Calculated properties

alpha-Al2O3 (R-3c), Ir on Al's site, charge -3, spin 1/2, about C1 symmetry by HSE06 (remark: this charge is never the stable one) => net spin magnetization summed over all Al sites 0.05 electrons, net spin magnetization summed over all Ir sites 0.69 electrons, net spin magnetization summed over all O sites 0.26 electrons
gaseous RhCl2(OH), name: dichloro(hydroxo)rhodium by G0W0@ωB97X-D3(BJ)//ωB97X-D3(BJ) (remark: not checked against measurements; a ground state's spin is unsure) => IE of occupied level 13, numbered from the top with degenerate levels merged 31.5 eV